Simulation summary

A Ga atom (with a share of the trapped electrons; neighbours O at 1.89, 1.89 and 1.91 Å; nearest metal Ga at 2.38 Å; 1.74 Å from the defect) at an O vacancy holding one H (charge -1; as H on metal; the missing O was bonded to 2 Ga and 1 Zn; nearest metals Ga at 1.5 Å, Ga at 1.7 Å, Zn at 2.3 Å, Ga at 3.2 Å and Ga at 3.3 Å) in amorphous mixed oxide of indium, gallium and zinc in the atomic proportions 1:3:2 was studied in HSE06 ΔSCF on r2SCAN geometries (remark: not checked against measurements; a learned potential made the glass; metals trap two of the electrons, and in HSE06 such forms are almost never as stable as charge +1; without the cell's charged background, about 0.2 eV higher per unit of positive charge), where its core-level Ga 2p binding-energy shift (relative to its element's mean in the defect-free film) equals -0.49 eV. Within transition-state theory on rev-vdW-DF2//r2SCAN+rVV10, the etch step (*O)3Si(OH) + HF(g) + HF(g) → (*O)2SiF(OH) + *OH + HF(g) (HF breaking the Si-O back bond, with a second HF as the proton's relay) on amorphous SiO2 surface with 1.4 free OH/nm² (reaction site: Si, initial bonds to O: 1.62, 1.63, 1.65 and 1.66 Å, bond broken: 1.66 Å, cell area: 1.45 nm²) (remark: r2SCAN+rVV10 missed its lab check on barriers; a higher saddle may lie on the way; one patch of a glass that a learned potential made; one site of one small amorphous model; the barrier may be largely the molecule's release from another site; the surface is metastable, as it has a lower form) is found to have a log10 of the rate constant of crossing the barrier in s⁻¹ (from the adsorbed state, 25 °C) of -3.0 and a log10 of the rate constant of crossing the barrier in s⁻¹ (from the adsorbed state, 250 °C) of 3.9.